Computed values

BS3Tb (Pna21, No. 33) by DFT (r2SCAN) => K0 62 GPa
As4Na4Sr2Ti (Cc, No. 9) by MPB, on r²SCAN with the gap of HSE06 => minimum wavelength for anomalous GVD in a waveguide 1042 nm
Pb6S5 (C2/m, No. 12) by r²SCAN with spin-orbit coupling => E_inv (r2SCAN, negative for inverted bands) -0.33 eV
AgReO4 (I41/a) by an optimally tuned hybrid (PBE-based) => tuned amount of Fock exchange in the short range 41.7 %, ⟨r²⟩ − ⟨r⟩² of the Wannier function used for tuning 0.78 Å²